Computed values

According to r2SCAN meta-GGA, Li3Nb3TeO12 (P1) has an electronic permittivity by r2SCAN of 4.83.
According to r2SCAN meta-GGA, CdZn2S3 (Cc) has an electronic permittivity by r2SCAN of 5.48.
According to r2SCAN meta-GGA, La2Zr2O5Se2 (I4/mmm) has an electronic permittivity by r2SCAN of 5.37.
At the r2SCAN meta-GGA level, NbVO5 (P4/nmm) shows an electronic permittivity by r2SCAN of 5.00.